Computed values

formula, symmetry, system, functional, mean outward NN displacement Δr around the defect [Å], largest atomic shift in the host crystal [Å]
GeSi2N4, P21/m, "neutral Va(Ge) center, 28-atom cell", PBE, 0.090, 0.147
diamond cubic Si, Fd-3m, "neutral Va(Si) center, 54-atom cell", r2SCAN, -0.083, 0.083
Ru6NbTa, P4/mmm, "neutral Nb(Ta) center, 32-atom cell", PBEsol, 0.000, 0.001
ReW3, Pm-3n, "neutral Va(Re) center, 32-atom cell", PBEsol, -0.045, 0.049